compound & symmetry & theory & colour CIELAB (L*) & colour CIELAB (a*) & colour CIELAB (b*) & colour CIELAB (C*) \\
\hline
Tb2Ni2Sn & Immm & r2SCAN meta-GGA & 78 & 0.00 & 4 & 4 \\
AgAuZn$_{4}$ & C2/m, no. 12 & r2SCAN meta-GGA & 89 & 1 & 2 & 2 \\
LaYPd$_{4}$Sn$_{2}$ & P$\bar{6}$m2, no. 187 & r2SCAN meta-GGA & 63 & 13 & -4 & 14 \\
Ta$_{4}$Ir$_{5}$ & I4/mmm, no. 139 & r2SCAN meta-GGA & 79 & -1 & 0.00 & 1 \\
Fr$_{2}$ScTe$_{3}$ & Cmcm, no. 63 & r²SCAN+rVV10 & 49 & 6 & -7 & 9 \\
Zr$_{2}$NbC$_{2}$ & C2/m, no. 12 & r2SCAN meta-GGA & 71 & 1 & 0.00 & 1 \\
LaYSi & P4/nmm, no. 129 & r2SCAN meta-GGA & 76 & -4 & 6 & 7 \\
CaLaSn & I4/mmm, no. 139 & r2SCAN meta-GGA & 74 & 2 & -1 & 2 \\
YPd$_{12}$B$_{4}$ & Im$\bar{3}$, no. 204 & r2SCAN meta-GGA & 78 & 1 & 16 & 16 \\
La$_{2}$GaP & Cmcm, no. 63 & r²SCAN+rVV10 & 69 & -4 & 2 & 4 \\
B1 lutetium monotelluride & - & r²SCAN+rVV10 & 70 & -2 & 39 & 39 \\
Rh$_{5}$Ir$_{7}$ & C2/m, no. 12 & r2SCAN meta-GGA & 90 & 1 & 1 & 2 \\
Fe$_{2}$VAl & P4/mmm, no. 123 & r2SCAN meta-GGA & 81 & 1 & 0.00 & 1 \\
NbNi$_{3}$Ga$_{2}$ & P4/mmm, no. 123 & r2SCAN meta-GGA & 72 & -2 & -3 & 4 \\
CoIrPd & Pmmn, no. 59 & r2SCAN meta-GGA & 87 & 1 & 1 & 1 \\
TaGeAs & P4/nmm & r2SCAN meta-GGA & 75 & 1 & -2 & 2 \\
Ba4CuAg3 & Pmm2 & r2SCAN meta-GGA & 77 & 0.00 & 10 & 10 \\
Y$_{5}$Au$_{4}$Zn & P4/mmm, no. 123 & r2SCAN meta-GGA & 71 & 1 & 8 & 8 \\
VIr & Cmcm, no. 63 & r2SCAN meta-GGA & 83 & -1 & 0.00 & 1 \\
Nd2Zn17 & R-3m & r2SCAN meta-GGA & 82 & 1 & -6 & 6 \\
ZrPd4Au3 & I4/mmm & r2SCAN meta-GGA & 83 & -2 & 2 & 3 \\
Ti2RhC & R-3m & r2SCAN meta-GGA & 77 & -1 & 1 & 1 \\
Nb$_{2}$VPt & P4$_{2}$/mmc, no. 131 & r2SCAN meta-GGA & 84 & 0.00 & 1 & 1 \\
Sc$_{2}$MgPt & P4/mmm, no. 123 & r2SCAN meta-GGA & 77 & 1 & 9 & 9 \\